{"formula": "Rb2Cd(CO3)2", "sg": "R-3m", "xc": "HSE06", "calculated smallest valence-to-conduction band separation at the same k-point [eV]": 4.67}
{"formula": "CsSb₃Te₂", "sg": "P3̄m1, trigonal", "xc": "HSE06", "calculated smallest valence-to-conduction band separation at the same k-point [eV]": 0.57}
{"formula": "CuTaTe₅", "sg": "I4̄, tetragonal", "xc": "HSE06", "calculated smallest valence-to-conduction band separation at the same k-point [eV]": 0.71}
{"formula": "NaTbSiO4", "sg": "Pnma", "xc": "r²SCAN", "remark": "4f levels left out", "calculated smallest valence-to-conduction band separation at the same k-point [eV]": 5.05}
{"formula": "ScBeAsSe", "sg": "P3m1, trigonal", "xc": "HSE06", "calculated smallest valence-to-conduction band separation at the same k-point [eV]": 2.00}
{"formula": "antifluorite K2Se", "sg": "Fm-3m", "xc": "HSE06", "calculated smallest valence-to-conduction band separation at the same k-point [eV]": 3.13}
{"formula": "Cd₃BeTe₄", "sg": "P4̄3m, cubic", "xc": "HSE06", "calculated smallest valence-to-conduction band separation at the same k-point [eV]": 2.03}
{"formula": "Cs₂ZnSiTe₄", "sg": "P2/c, monoclinic", "xc": "HSE06", "calculated smallest valence-to-conduction band separation at the same k-point [eV]": 2.10}
{"formula": "Li2CaSbH", "sg": "P4/mmm", "xc": "HSE06", "calculated smallest valence-to-conduction band separation at the same k-point [eV]": 1.44, "ρ_calc [g cm⁻³]": 3.22, "E_compound − E_competing phases [meV per atom]": 93}
{"formula": "LiAlB₂O₅", "sg": "C2/c, monoclinic", "xc": "r²SCAN", "calculated smallest valence-to-conduction band separation at the same k-point [eV]": 6.08}
{"formula": "Mg₃Si₂O₅(OH)₄", "sg": "P31m, trigonal", "xc": "HSE06", "calculated smallest valence-to-conduction band separation at the same k-point [eV]": 6.28}
{"formula": "GeMoO4", "sg": "I41/a", "xc": "HSE06", "calculated smallest valence-to-conduction band separation at the same k-point [eV]": 2.85}